Simulation summary

When an O atom (bonded to 2 Ga and 1 Zn; 2.82 Å from the defect) at interstitial H (charge +1; as a hydroxyl; nearest metals Ga at 2.4 Å, Zn at 2.5 Å, Zn at 2.7 Å, Zn at 2.7 Å and Zn at 3.2 Å) in low-density amorphous InGaZnO4 (4.75 g/cm³) is calculated with r2SCAN (remark: not checked against measurements; a learned potential made the glass; without the cell's charged background, about 0.2 eV higher per unit of positive charge; with the core hole its sign may differ), the initial-state O 1s binding-energy shift (relative to its element's mean in the defect-free film) is -0.15 eV and the initial-state O 1s binding-energy shift (relative to the same atom without the defect) is 0.43 eV.
When an O atom (bonded to 3 In and 1 Zn; 2.60 Å from the defect) at an O vacancy holding one H (charge -1; as H on metal; the missing O was bonded to 4 In; nearest metals In at 1.9 Å, In at 2.2 Å, In at 2.3 Å, In at 2.7 Å and Zn at 2.9 Å) in amorphous indium zinc oxide with an atomic In:Zn ratio of 1:2 is calculated with r2SCAN (remark: not checked against measurements; a learned potential made the glass; it may ionize in a larger cell; metals trap two of the electrons, and in HSE06 such forms are almost never as stable as charge +1; without the cell's charged background, about 0.2 eV higher per unit of positive charge; with the core hole its sign may differ), the initial-state O 1s binding-energy shift (relative to its element's mean in the defect-free film) is 0.01 eV and the initial-state O 1s binding-energy shift (relative to the same atom without the defect) is -0.18 eV.
When an O atom (bonded to 1 In and 3 Zn; 3.22 Å from the defect) at an O vacancy holding two H (charge +2; as one H on metal and a hydroxyl; the missing O was bonded to 4 In; nearest metals In at 1.9 Å, In at 2.2 Å, In at 2.3 Å, In at 2.3 Å and Zn at 3.5 Å) in amorphous indium zinc oxide with an atomic In:Zn ratio of 1:1 is calculated with r2SCAN (remark: not checked against measurements; a learned potential made the glass; without the cell's charged background, about 0.2 eV higher per unit of positive charge; with the core hole its sign may differ), the initial-state O 1s binding-energy shift (relative to its element's mean in the defect-free film) is 0.06 eV and the initial-state O 1s binding-energy shift (relative to the same atom without the defect) is 0.09 eV.
We ran r2SCAN on an O atom (bonded to 1 In, 1 Ga and 1 Zn; 2.76 Å from the defect) at an O vacancy holding one H (charge +1; as H on metal; the missing O was bonded to 2 In, 1 Ga and 1 Zn; nearest metals In at 2.1 Å, Zn at 2.2 Å, In at 2.2 Å, Ga at 2.5 Å and Zn at 3.0 Å) in amorphous 2:1:1 indium-gallium-zinc oxide (remark: not checked against measurements; a learned potential made the glass; without the cell's charged background, about 0.2 eV higher per unit of positive charge; with the core hole its sign may differ) and found that its initial-state O 1s binding-energy shift (relative to its element's mean in the defect-free film) is 0.49 eV and its initial-state O 1s binding-energy shift (relative to the same atom without the defect) is 0.14 eV.
We ran r2SCAN on an O atom (bonded to 3 Ga; 2.84 Å from the defect) at an O vacancy holding two H (charge 0; as two H on metals; the missing O was bonded to 2 Ga and 1 Zn; nearest metals Ga at 1.9 Å, Ga at 2.0 Å, Zn at 2.2 Å, Ga at 3.1 Å and Ga at 3.2 Å) in amorphous 1:3:2 indium-gallium-zinc oxide (remark: not checked against measurements; a learned potential made the glass; with the core hole its sign may differ) and found that its initial-state O 1s binding-energy shift (relative to its element's mean in the defect-free film) is 0.36 eV and its initial-state O 1s binding-energy shift (relative to the same atom without the defect) is -0.10 eV.
When an O atom (bonded to 2 Ga and 1 Zn; 3.23 Å from the defect) at an O vacancy (charge +2; the missing O was bonded to 2 Ga and 1 Zn; nearest metals Ga at 2.1 Å, Zn at 2.4 Å, Zn at 3.1 Å, Ga at 3.2 Å and Zn at 3.5 Å) in amorphous 1:1:2 indium-gallium-zinc oxide is calculated with r2SCAN (remark: not checked against measurements; a learned potential made the glass; without the cell's charged background, about 0.2 eV higher per unit of positive charge; with the core hole its sign may differ), the initial-state O 1s binding-energy shift (relative to its element's mean in the defect-free film) is 0.12 eV and the initial-state O 1s binding-energy shift (relative to the same atom without the defect) is 0.09 eV.
We ran r2SCAN on an O atom (bonded to 3 In and 1 Ga; 2.52 Å from the defect) at interstitial H (charge -1; as H on metal; nearest metals Ga at 1.8 Å, In at 2.0 Å, Zn at 2.4 Å, In at 2.5 Å and Ga at 2.8 Å) in amorphous 3:2:1 indium-gallium-zinc oxide (remark: not checked against measurements; a learned potential made the glass; usually not the lowest form at this charge; includes a lasting rearrangement of the glass; without the cell's charged background, about 0.2 eV higher per unit of positive charge; with the core hole its sign may differ) and found that its initial-state O 1s binding-energy shift (relative to its element's mean in the defect-free film) is 0.16 eV and its initial-state O 1s binding-energy shift (relative to the same atom without the defect) is -0.04 eV.
We ran r2SCAN on an O atom (bonded to 2 Ga and 2 Zn; 3.01 Å from the defect) at an O vacancy holding two H (charge +2; as one H on metal and a hydroxyl; the missing O was bonded to 2 Ga and 1 Zn; nearest metals Ga at 1.8 Å, Ga at 1.9 Å, Zn at 2.3 Å, Zn at 2.7 Å and Zn at 3.6 Å) in amorphous gallium zinc oxide with an atomic Ga:Zn ratio of 1:2 (remark: not checked against measurements; a learned potential made the glass; without the cell's charged background, about 0.2 eV higher per unit of positive charge; with the core hole its sign may differ) and found that its initial-state O 1s binding-energy shift (relative to its element's mean in the defect-free film) is 0.53 eV and its initial-state O 1s binding-energy shift (relative to the same atom without the defect) is 0.32 eV.
When an O atom (bonded to 1 In and 2 Ga; 2.82 Å from the defect) at interstitial H (charge -1; as H on metal; nearest metals Ga at 1.6 Å, Ga at 2.4 Å, Zn at 2.5 Å, Zn at 3.0 Å and In at 3.5 Å) in amorphous 2:2:1 indium-gallium-zinc oxide is calculated with r2SCAN (remark: not checked against measurements; a learned potential made the glass; usually not the lowest form at this charge; includes a lasting rearrangement of the glass; without the cell's charged background, about 0.2 eV higher per unit of positive charge; with the core hole its sign may differ), the initial-state O 1s binding-energy shift (relative to its element's mean in the defect-free film) is 0.56 eV and the initial-state O 1s binding-energy shift (relative to the same atom without the defect) is 0.03 eV.
We ran r2SCAN on an O atom (bonded to 3 In; 2.93 Å from the defect) at interstitial H (charge +1; as a hydroxyl; nearest metals In at 2.6 Å, In at 2.6 Å, In at 2.9 Å, In at 3.0 Å and In at 3.2 Å) in glassy In2O3 (remark: not checked against measurements; a learned potential made the glass; without the cell's charged background, about 0.2 eV higher per unit of positive charge; with the core hole its sign may differ) and found that its initial-state O 1s binding-energy shift (relative to its element's mean in the defect-free film) is -0.03 eV and its initial-state O 1s binding-energy shift (relative to the same atom without the defect) is 0.08 eV.